Relaxed structures from a DFT study of CH3 adsorbed on Rh(111) precovered with 1.9 (EtCp) per nm²

They can include metastable forms and reference structures, such as a clean host or a free molecule. Learned potentials proposed many of the starting structures, and made any amorphous part.

A slab (C22H30Rh100), relaxed in rev-vdW-DF2 with the first 50 atoms held:
152
Lattice="13.4753 0 0 -6.7377 11.67 0 0 0 25" pbc="T T F"
Rh 0 1.556 6
Rh 2.695 1.556 6
Rh 5.39 1.556 6
Rh 8.085 1.556 6
Rh 10.78 1.556 6
Rh -1.347 3.89 6
Rh 1.348 3.89 6
Rh 4.043 3.89 6
Rh 6.738 3.89 6
Rh 9.433 3.89 6
Rh -2.695 6.224 6
Rh 0 6.224 6
Rh 2.695 6.224 6
Rh 5.39 6.224 6
Rh 8.085 6.224 6
Rh -4.043 8.558 6
Rh -1.347 8.558 6
Rh 1.348 8.558 6
Rh 4.043 8.558 6
Rh 6.738 8.558 6
Rh -5.39 10.892 6
Rh -2.695 10.892 6
Rh 0 10.892 6
Rh 2.695 10.892 6
Rh 5.39 10.892 6
Rh 1.348 0.778 8.2
Rh 4.043 0.778 8.2
Rh 6.738 0.778 8.2
Rh 9.433 0.778 8.2
Rh 12.128 0.778 8.2
Rh 0 3.112 8.2
Rh 2.695 3.112 8.2
Rh 5.39 3.112 8.2
Rh 8.085 3.112 8.2
Rh 10.78 3.112 8.2
Rh -1.347 5.446 8.2
Rh 1.348 5.446 8.2
Rh 4.043 5.446 8.2
Rh 6.738 5.446 8.2
Rh 9.433 5.446 8.2
Rh -2.695 7.78 8.2
Rh 0 7.78 8.2
Rh 2.695 7.78 8.2
Rh 5.39 7.78 8.2
Rh 8.085 7.78 8.2
Rh -4.043 10.114 8.2
Rh -1.347 10.114 8.2
Rh 1.348 10.114 8.2
Rh 4.043 10.114 8.2
Rh 6.738 10.114 8.2
Rh 2.692 0.003 10.375
Rh 8.085 0.018 10.386
Rh 10.782 0.006 10.368
Rh -1.345 2.329 10.371
Rh 1.359 2.336 10.377
Rh 4.036 2.336 10.377
Rh 6.744 2.322 10.374
Rh 9.433 2.331 10.373
Rh -0.004 4.675 10.379
Rh 2.695 4.681 10.365
Rh 5.396 4.67 10.37
Rh 8.098 4.655 10.36
Rh 10.775 4.662 10.361
Rh -4.042 7.007 10.351
Rh -1.328 6.992 10.376
Rh 1.35 6.998 10.378
Rh 4.042 6.987 10.389
Rh 6.733 6.996 10.368
Rh -2.691 9.344 10.366
Rh 0.01 9.335 10.363
Rh 2.69 9.331 10.367
Rh 5.382 9.331 10.353
Rh -5.392 9.356 10.381
Rh -6.726 11.665 10.367
Rh -1.354 11.666 10.362
Rh -0.022 1.559 12.506
Rh 5.404 1.56 12.506
Rh -1.337 3.9 12.507
Rh 1.345 3.883 12.504
Rh 4.047 3.894 12.508
Rh 6.724 3.888 12.495
Rh -2.707 6.23 12.511
Rh 8.097 6.238 12.502
Rh -4.051 8.534 12.507
Rh -1.369 8.572 12.506
Rh 4.07 8.57 12.512
Rh 6.723 8.554 12.524
Rh -0.014 10.889 12.519
Rh 2.696 10.864 12.513
Rh 5.387 10.879 12.515
Rh 10.781 1.525 12.599
Rh 1.331 8.572 12.603
Rh -2.697 10.881 12.607
Rh 2.701 1.575 12.685
Rh 9.445 3.903 12.665
Rh 2.703 6.228 12.677
Rh 5.423 6.204 12.657
Rh 8.076 1.543 12.764
Rh -0.03 6.23 12.754
Rh -5.4 10.875 12.75
C 10.285 1.792 14.632
C 1.311 7.988 14.63
C -3.192 11.21 14.636
C 3.401 1.012 14.673
C 2.002 1.344 14.718
C 10.233 3.264 14.651
C 8.862 3.691 14.713
C 2.123 5.761 14.719
C 5.675 5.942 14.715
C 2.518 7.142 14.665
C 1.24 0.079 14.758
C 8.879 1.319 14.784
C 8.021 2.479 14.759
C 0.647 5.721 14.764
C 0.146 7.073 14.776
C -4.566 10.65 14.774
H -2.608 6.169 14.887
H -4.291 8.521 14.917
H 6.666 8.894 14.934
H -0.104 11.171 14.877
H 4.199 1.667 15.031
H 11.078 3.87 14.98
H 6.737 5.803 14.97
H 3.474 7.524 15.02
H -1.511 8.428 14.973
H 1.595 2.277 15.111
H 8.531 4.645 15.129
H 2.74 4.955 15.12
H 5.104 5.064 15.058
H 2.393 10.881 15.086
H 0.228 0.029 15.164
H 11.076 1.275 15.191
H 7.01 2.502 15.17
H 0.11 4.863 15.175
H 5.316 6.848 15.222
H 1.306 8.925 15.196
H -2.385 10.743 15.215
C -1.069 7.569 15.524
C -4.756 9.344 15.505
C 8.617 0.063 15.58
C -2.151 6.545 15.827
C 0.417 11.395 15.832
C 7.285 8.976 15.851
H 6.62 0.56 16.313
H -1.751 5.683 16.384
H -2.957 6.992 16.428
H 7.244 8.007 16.368
H -4.157 9.41 16.436
H -0.695 7.995 16.478
H 6.816 9.732 16.5
H 0.32 10.515 16.485
H 9.133 0.195 16.553

A slab (C22H30Rh100), relaxed in rev-vdW-DF2 with the first 50 atoms held:
152
Lattice="13.4753 0 0 -6.7377 11.67 0 0 0 25" pbc="T T F"
Rh 0 1.556 6
Rh 2.695 1.556 6
Rh 5.39 1.556 6
Rh 8.085 1.556 6
Rh 10.78 1.556 6
Rh -1.347 3.89 6
Rh 1.348 3.89 6
Rh 4.043 3.89 6
Rh 6.738 3.89 6
Rh 9.433 3.89 6
Rh -2.695 6.224 6
Rh 0 6.224 6
Rh 2.695 6.224 6
Rh 5.39 6.224 6
Rh 8.085 6.224 6
Rh -4.043 8.558 6
Rh -1.347 8.558 6
Rh 1.348 8.558 6
Rh 4.043 8.558 6
Rh 6.738 8.558 6
Rh -5.39 10.892 6
Rh -2.695 10.892 6
Rh 0 10.892 6
Rh 2.695 10.892 6
Rh 5.39 10.892 6
Rh 1.348 0.778 8.2
Rh 4.043 0.778 8.2
Rh 6.738 0.778 8.2
Rh 9.433 0.778 8.2
Rh 12.128 0.778 8.2
Rh 0 3.112 8.2
Rh 2.695 3.112 8.2
Rh 5.39 3.112 8.2
Rh 8.085 3.112 8.2
Rh 10.78 3.112 8.2
Rh -1.347 5.446 8.2
Rh 1.348 5.446 8.2
Rh 4.043 5.446 8.2
Rh 6.738 5.446 8.2
Rh 9.433 5.446 8.2
Rh -2.695 7.78 8.2
Rh 0 7.78 8.2
Rh 2.695 7.78 8.2
Rh 5.39 7.78 8.2
Rh 8.085 7.78 8.2
Rh -4.043 10.114 8.2
Rh -1.347 10.114 8.2
Rh 1.348 10.114 8.2
Rh 4.043 10.114 8.2
Rh 6.738 10.114 8.2
Rh 2.688 0.001 10.375
Rh 1.354 2.34 10.36
Rh 4.05 2.348 10.384
Rh 6.745 2.325 10.358
Rh 9.426 2.328 10.366
Rh 12.125 2.33 10.357
Rh -2.694 4.677 10.372
Rh 0.008 4.668 10.356
Rh 2.698 4.668 10.373
Rh 5.38 4.663 10.374
Rh 8.084 4.674 10.35
Rh -4.035 7.006 10.384
Rh -1.351 6.998 10.372
Rh 1.357 7.007 10.375
Rh 4.032 6.998 10.371
Rh 6.733 7.017 10.388
Rh -5.389 9.332 10.377
Rh -2.703 9.33 10.36
Rh -0.005 9.346 10.381
Rh 2.698 9.35 10.373
Rh 5.401 9.326 10.369
Rh -6.722 11.66 10.373
Rh -1.343 11.657 10.375
Rh 1.348 11.666 10.37
Rh 4.041 11.656 10.38
Rh 2.687 1.544 12.504
Rh -0.002 1.569 12.518
Rh 5.38 1.566 12.505
Rh 10.81 1.572 12.512
Rh -1.35 3.875 12.513
Rh 6.744 3.879 12.512
Rh 9.427 3.888 12.52
Rh -0.018 6.238 12.498
Rh 5.4 6.226 12.507
Rh 8.087 6.184 12.507
Rh 1.346 8.549 12.505
Rh -1.362 8.554 12.52
Rh 4.045 8.56 12.509
Rh -2.68 10.896 12.508
Rh 5.381 10.899 12.507
Rh 8.087 1.571 12.603
Rh 1.333 3.879 12.604
Rh -4.037 8.543 12.6
Rh 4.042 3.88 12.741
Rh -2.675 6.203 12.67
Rh 2.684 6.243 12.688
Rh 6.731 8.543 12.732
Rh -5.382 10.906 12.69
Rh -0.014 10.889 12.709
Rh 2.712 10.9 12.695
C 1.819 4.196 14.64
C -4.554 8.831 14.639
C 6.914 0.13 14.691
C 9.269 0.174 14.683
C 8.075 1.06 14.659
C 1.962 5.667 14.68
C -2.439 6.017 14.737
C 3.361 6.001 14.725
C 7.538 8.292 14.749
C 6.625 9.408 14.745
C -4.677 10.302 14.683
C 0.64 10.44 14.732
C 2.118 10.467 14.729
C -6.069 10.661 14.725
C 3.194 3.639 14.758
C 4.125 4.737 14.753
H 2.802 1.547 15.034
H -1.795 5.159 14.989
H 7.811 6.161 14.96
H 1.161 6.321 15.033
H -3.864 10.938 15.041
H 5.943 0.445 15.081
H 10.234 0.534 15.051
H -1.981 6.941 15.126
H 3.76 6.935 15.126
H 0.071 9.604 15.145
H 2.714 9.653 15.146
H -6.46 11.6 15.123
H 0.997 3.719 15.189
H 5.131 4.671 15.174
H 10.043 5.864 15.187
H -3.743 8.346 15.193
H 5.614 9.363 15.157
H 4.488 2.022 15.294
H 7.18 2.921 15.26
H 8.944 2.915 15.312
H 6.183 6.742 15.319
C 7.25 6.987 15.446
C 3.447 2.337 15.471
C 8.054 2.3 15.536
C 7.604 7.035 16.94
C 8.007 1.964 17.034
C 3.18 2.447 16.98
H 8.677 7.224 17.091
H 2.137 2.73 17.182
H 7.102 1.39 17.286
H 8.88 1.364 17.334
H 3.832 3.208 17.437
H 7.359 6.078 17.425
H 3.374 1.486 17.48
H 7.042 7.832 17.451
H 8.005 2.884 17.639

A slab (C22H30Rh100), relaxed in rev-vdW-DF2 with the first 50 atoms held:
152
Lattice="13.4753 0 0 -6.7377 11.67 0 0 0 25" pbc="T T F"
Rh 0 1.556 6
Rh 2.695 1.556 6
Rh 5.39 1.556 6
Rh 8.085 1.556 6
Rh 10.78 1.556 6
Rh -1.347 3.89 6
Rh 1.348 3.89 6
Rh 4.043 3.89 6
Rh 6.738 3.89 6
Rh 9.433 3.89 6
Rh -2.695 6.224 6
Rh 0 6.224 6
Rh 2.695 6.224 6
Rh 5.39 6.224 6
Rh 8.085 6.224 6
Rh -4.043 8.558 6
Rh -1.347 8.558 6
Rh 1.348 8.558 6
Rh 4.043 8.558 6
Rh 6.738 8.558 6
Rh -5.39 10.892 6
Rh -2.695 10.892 6
Rh 0 10.892 6
Rh 2.695 10.892 6
Rh 5.39 10.892 6
Rh 1.348 0.778 8.2
Rh 4.043 0.778 8.2
Rh 6.738 0.778 8.2
Rh 9.433 0.778 8.2
Rh 12.128 0.778 8.2
Rh 0 3.112 8.2
Rh 2.695 3.112 8.2
Rh 5.39 3.112 8.2
Rh 8.085 3.112 8.2
Rh 10.78 3.112 8.2
Rh -1.347 5.446 8.2
Rh 1.348 5.446 8.2
Rh 4.043 5.446 8.2
Rh 6.738 5.446 8.2
Rh 9.433 5.446 8.2
Rh -2.695 7.78 8.2
Rh 0 7.78 8.2
Rh 2.695 7.78 8.2
Rh 5.39 7.78 8.2
Rh 8.085 7.78 8.2
Rh -4.043 10.114 8.2
Rh -1.347 10.114 8.2
Rh 1.348 10.114 8.2
Rh 4.043 10.114 8.2
Rh 6.738 10.114 8.2
Rh 8.086 0.003 10.346
Rh 4.033 2.335 10.35
Rh 5.388 0 10.352
Rh -1.339 2.336 10.365
Rh 1.339 2.339 10.37
Rh 9.44 2.345 10.367
Rh 6.74 2.357 10.375
Rh -2.698 4.671 10.366
Rh -0.001 4.686 10.38
Rh 2.696 4.688 10.379
Rh 5.402 4.664 10.363
Rh 8.084 4.671 10.373
Rh -1.333 6.991 10.41
Rh 1.345 7 10.373
Rh 4.047 6.997 10.373
Rh 6.75 7.004 10.373
Rh 9.427 6.997 10.37
Rh -5.394 9.347 10.362
Rh -2.689 9.323 10.359
Rh -0.001 9.318 10.369
Rh 2.69 9.329 10.356
Rh 5.382 9.345 10.377
Rh -6.738 11.668 10.375
Rh -4.044 11.657 10.392
Rh 4.061 11.66 10.376
Rh 8.079 1.533 12.502
Rh 2.713 1.577 12.509
Rh 5.374 1.558 12.515
Rh 10.762 1.567 12.507
Rh -1.361 3.889 12.52
Rh 1.34 3.872 12.512
Rh 4.041 3.87 12.509
Rh -2.686 6.235 12.515
Rh 5.378 6.222 12.499
Rh -4.071 8.547 12.495
Rh 6.729 8.548 12.501
Rh 4.05 8.569 12.507
Rh 0.031 10.921 12.493
Rh 2.681 10.892 12.511
Rh -0.016 1.568 12.62
Rh 9.428 3.875 12.609
Rh -1.393 8.603 12.597
Rh 1.328 8.573 12.583
Rh -2.698 10.89 12.567
Rh 6.722 3.868 12.744
Rh 2.712 6.225 12.662
Rh 8.086 6.234 12.692
Rh -5.39 10.897 12.676
Rh -0.009 6.218 12.789
Rh 5.362 10.89 12.754
C -1.925 9.634 14.403
H -2.483 10.629 14.5
C -0.015 0.945 14.642
C 8.905 4.168 14.638
C 2.596 7.303 14.64
C 1.34 8.073 14.627
C 1.198 0.1 14.675
C 8.774 5.641 14.681
C 2.289 5.9 14.72
C 7.377 5.985 14.721
C -5.933 10.388 14.712
C 12.298 0.022 14.778
C 7.526 3.618 14.769
H -1.643 4.235 14.811
C 6.605 4.726 14.755
C 0.818 5.756 14.84
C 0.252 7.075 14.768
C 6.066 10.342 14.752
H 7.83 1.495 14.92
H 5.3 1.809 14.864
H 3.551 7.737 14.947
H -0.977 9.815 14.934
H 2.858 10.724 14.852
H 2.159 0.477 15.033
H 10.628 1.356 14.998
H 9.576 6.286 15.045
H -2.558 8.919 14.956
H 2.958 5.145 15.139
H 6.978 6.92 15.119
H -5.315 9.576 15.101
H -0.031 1.87 15.228
H 9.702 3.688 15.218
H 5.591 4.683 15.159
H -0.711 7.337 15.208
H 1.279 9.027 15.163
H 5.531 9.482 15.159
H 0.759 3.679 15.307
C 11.078 0.492 15.535
C 7.33 2.308 15.494
C 0.308 4.614 15.684
C 5.894 1.906 15.797
C -1.198 4.466 15.802
C 3.272 11.114 15.806
H -1.676 5.389 16.168
H 5.861 0.934 16.311
H 7.897 2.383 16.445
H 5.386 2.649 16.433
H 3.672 10.258 16.373
H 2.437 11.543 16.38
H 11.442 0.902 16.5
H -1.463 3.649 16.491
H 0.738 4.768 16.695

A slab (C22H30Rh100), relaxed in rev-vdW-DF2 with the first 50 atoms held:
152
Lattice="13.4753 0 0 -6.7377 11.67 0 0 0 25" pbc="T T F"
Rh 0 1.556 6
Rh 2.695 1.556 6
Rh 5.39 1.556 6
Rh 8.085 1.556 6
Rh 10.78 1.556 6
Rh -1.347 3.89 6
Rh 1.348 3.89 6
Rh 4.043 3.89 6
Rh 6.738 3.89 6
Rh 9.433 3.89 6
Rh -2.695 6.224 6
Rh 0 6.224 6
Rh 2.695 6.224 6
Rh 5.39 6.224 6
Rh 8.085 6.224 6
Rh -4.043 8.558 6
Rh -1.347 8.558 6
Rh 1.348 8.558 6
Rh 4.043 8.558 6
Rh 6.738 8.558 6
Rh -5.39 10.892 6
Rh -2.695 10.892 6
Rh 0 10.892 6
Rh 2.695 10.892 6
Rh 5.39 10.892 6
Rh 1.348 0.778 8.2
Rh 4.043 0.778 8.2
Rh 6.738 0.778 8.2
Rh 9.433 0.778 8.2
Rh 12.128 0.778 8.2
Rh 0 3.112 8.2
Rh 2.695 3.112 8.2
Rh 5.39 3.112 8.2
Rh 8.085 3.112 8.2
Rh 10.78 3.112 8.2
Rh -1.347 5.446 8.2
Rh 1.348 5.446 8.2
Rh 4.043 5.446 8.2
Rh 6.738 5.446 8.2
Rh 9.433 5.446 8.2
Rh -2.695 7.78 8.2
Rh 0 7.78 8.2
Rh 2.695 7.78 8.2
Rh 5.39 7.78 8.2
Rh 8.085 7.78 8.2
Rh -4.043 10.114 8.2
Rh -1.347 10.114 8.2
Rh 1.348 10.114 8.2
Rh 4.043 10.114 8.2
Rh 6.738 10.114 8.2
Rh 10.788 0.003 10.348
Rh -0.005 9.339 10.349
Rh 0.023 0.001 10.378
Rh 5.381 0.006 10.37
Rh 8.082 0.022 10.375
Rh -1.349 2.345 10.371
Rh 1.351 2.349 10.374
Rh 4.052 2.336 10.364
Rh 6.737 2.339 10.378
Rh 9.418 2.335 10.364
Rh 0.001 4.666 10.372
Rh 2.692 4.655 10.375
Rh 5.401 4.674 10.394
Rh 8.068 4.672 10.38
Rh 10.781 4.655 10.377
Rh -4.047 7.007 10.384
Rh -1.343 6.991 10.362
Rh 1.342 6.99 10.362
Rh 4.048 6.99 10.365
Rh 6.731 7.002 10.383
Rh -2.708 9.329 10.372
Rh 2.698 9.333 10.357
Rh 5.405 9.329 10.358
Rh 8.086 9.332 10.376
Rh -4.052 11.669 10.371
Rh -0.002 1.545 12.5
Rh 10.772 1.541 12.504
Rh 2.705 1.562 12.514
Rh 4.024 3.89 12.506
Rh 9.441 3.89 12.505
Rh -2.711 6.23 12.508
Rh 2.701 6.243 12.496
Rh 8.078 6.212 12.514
Rh -1.334 8.552 12.51
Rh 1.345 8.564 12.519
Rh 4.03 8.571 12.512
Rh -2.678 10.9 12.51
Rh 0 10.857 12.507
Rh 2.706 10.885 12.514
Rh 5.365 10.903 12.499
Rh 5.388 1.523 12.614
Rh -0.004 6.25 12.626
Rh 6.726 8.572 12.613
Rh 8.097 1.531 12.739
Rh -1.366 3.886 12.688
Rh 1.357 3.897 12.708
Rh 6.727 3.893 12.688
Rh 5.361 6.249 12.659
Rh -4.027 8.547 12.689
Rh -5.397 10.913 12.722
C 5.938 1.76 14.642
C 7.277 8.884 14.642
C 6.018 3.231 14.675
C -0.762 3.416 14.712
C 0.717 3.431 14.728
C 7.4 3.63 14.72
C -1.213 4.781 14.665
C 1.144 4.803 14.702
C -0.042 5.703 14.678
C 5.008 6.408 14.716
C 8.623 8.275 14.688
C -3.865 9.321 14.713
C 7.476 10.353 14.745
C -4.582 10.613 14.73
C 7.336 1.257 14.775
C 8.214 2.4 14.751
H 2.873 11.166 14.841
H 1.319 8.274 14.852
H 5.193 3.844 15.032
H -2.183 5.11 15.049
H 4.261 5.666 15.038
H 4.634 7.409 14.983
H 0.365 10.8 15.007
H 5.463 11.075 14.98
H 9.232 2.395 15.146
H -1.343 2.584 15.117
H 1.308 2.612 15.141
H 7.761 4.575 15.132
H 2.105 5.138 15.095
H 8.794 7.263 15.064
H -2.852 9.213 15.105
H -4.128 11.522 15.132
H 5.144 1.255 15.207
H 5.963 6.218 15.233
H 6.463 8.425 15.211
H -0.017 0.612 15.287
H -1.013 7.474 15.393
C 6.462 11.222 15.443
C 0.859 11.645 15.532
C -0.135 6.86 15.666
C 1.092 7.75 15.804
C 2.321 11.31 15.793
H 1.992 7.183 16.087
H 9.568 0.443 16.35
H 2.416 10.38 16.371
H 7.065 0.071 16.501
H 0.921 8.518 16.573
H -0.364 6.419 16.659
C 6.377 10.915 16.946
H 6.069 9.874 17.124
H -6.124 11.069 17.434
H 5.641 11.572 17.433
